According to LC-ωPBE-D3(BJ)/SMD//B3LYP-D4, the aqueous cleavage of the Ge-Ge bond of Ge(GeH3)(OH)2-GeH3 (a cluster model of germanium) by HF (4 further explicit waters, etchant at 1 mol/L, an alternative to the lowest path found, associative path) (remark: this method missed its lab check; the vibrations don't confirm a saddle; ωB97M-V's barriers for Ge and SiGe are far above those from measured etch rates) has a ΔG‡(25 °C, largest rise from reactants or any earlier minimum) of 153.9 kJ/mol.

According to LC-ωPBE-D3(BJ)/SMD//B3LYP-D4, F⁻ attack on SiH2(OH)-H in water with cleavage of the Si–H bond (3 further explicit waters, etchant at 1 mol/L, an alternative to the lowest path found, associative path) (remark: this method missed its lab check) has a ΔG‡(25 °C, largest rise from reactants or any earlier minimum) of 93.6 kJ/mol.

According to PBE0-D3(BJ)/SMD//B3LYP-D4, the aqueous reaction of water with the SiO2 model cluster Si(OSiH3)(OH)2-OSiH3 that breaks the Si–O bond (no further explicit waters, etchant at 1 mol/L, an alternative to the lowest path found, associative path) (remark: this method missed its lab check) has a ΔG‡(25 °C, largest rise from reactants or any earlier minimum) of 142.2 kJ/mol.

According to LC-ωPBE-D3(BJ)/SMD//B3LYP-D4, the aqueous cleavage of the Ti-O bond of Ti(OH)3-OTi(OH)3 (a cluster model of TiO2) by Cl⁻ (3 further explicit waters, etchant at 1 mol/L, a path on which the metal first binds the new group) (remark: this method missed its lab check; the metal has fewer neighbors than in many solids, so may react far more easily than its film; the metal may hold too few waters; ωB97M-V's barriers on metals are below measured ones; forms with a further bridge, which can be much lower, were left out) has a ΔG‡(25 °C, largest rise from reactants or any earlier minimum) of 46.7 kJ/mol and a per-bond log10 TST rate (rate in s⁻¹) for 1 M etchant at T = 25 °C of 4.6.

According to ωB97M-V/SMD//B3LYP-D4, the wet-etch step in which HF in water breaks the Al-O bond of the Al2O3 cluster model Al(OH)F(H2O)-OAl(OH)2(H2O) (3 further explicit waters, etchant at 1 mol/L, a path on which the metal first binds the new group) (remark: this method missed its lab check; the metal has fewer neighbors than in many solids, so may react far more easily than its film; the metal may hold too few waters; ωB97M-V's barriers on metals are below measured ones; forms with a further bridge, which can be much lower, were left out) has a ΔG‡(25 °C, largest rise from reactants or any earlier minimum) of 49.8 kJ/mol and a per-bond log10 TST rate (rate in s⁻¹) for 1 M etchant at T = 25 °C of 4.1.

At the r2SCAN-D4/SMD//B3LYP-D4 level, the aqueous reaction SiF3-NHSiH3 + F⁻ (Si–N cleavage, SiN_x cluster model) (2 further explicit waters, etchant at 1 mol/L, an alternative to the lowest path found, associative path) (remark: this method missed its lab check; ωB97M-V's Si-N barriers are far below those from measured etch rates) shows a ΔG‡(25 °C, largest rise from reactants or any earlier minimum) of 32.0 kJ/mol.

At the r2SCAN-D4/SMD//B3LYP-D4 level, the aqueous cleavage of the Hf-O bond of HfF3-OSi(OH)3 (a cluster model of a silicate of Hf) by HCl (3 further explicit waters, etchant at 1 mol/L, its parts already together, an alternative to the lowest path found, a path on which the metal first binds the new group) (remark: this method missed its lab check; the metal has fewer neighbors than in many solids, so may react far more easily than its film; the metal may hold too few waters; ωB97M-V's barriers on metals are below measured ones; forms with a further bridge, which can be much lower, were left out) shows a ΔG‡(25 °C, largest rise from reactants or any earlier minimum) of 46.4 kJ/mol.

According to r2SCAN-D4/SMD//B3LYP-D4, the aqueous reaction of the HF2⁻ ion with Hf(OSiH3)2(OH)–OSiH3 (a molecular model of hafnium silicate) to cleave the Hf–O linkage (3 further explicit waters, etchant at 1 mol/L, a path on which the metal first binds the new group) (remark: this method missed its lab check; the metal has fewer neighbors than in many solids, so may react far more easily than its film; the metal may hold too few waters; ωB97M-V's barriers on metals are below measured ones; forms with a further bridge, which can be much lower, were left out) has a ΔG‡(25 °C, largest rise from reactants or any earlier minimum) of 59.1 kJ/mol and a per-bond log10 TST rate (rate in s⁻¹) for 1 M etchant at T = 25 °C of 2.4.